When BaRhInGe (space group P4/nmm, tetragonal) is calculated with DFT (r2SCAN), the Fermi-level density of states is 0.26 per eV per atom.
We ran DFT (r2SCAN) on TiNi2Pd (space group P4/mmm, tetragonal) and found that its Fermi-level density of states is 0.23 per eV per atom.
When Ba4SrIn5Sn (space group P-6m2, hexagonal) is calculated with DFT (r2SCAN), the Fermi-level density of states is 0.31 per eV per atom.
We ran DFT (r2SCAN) on SrAgAu2Zn (space group I-4m2, tetragonal) and found that its Fermi-level density of states is 0.38 per eV per atom.